DFT results

formula & space group & method & CBM effective mass [m_0] \\
\hline
C$_{16}$H$_{18}$Cl$_{2}$N$_{4}$ & P-1, triclinic & r2SCAN+rVV10 & 2.10 \\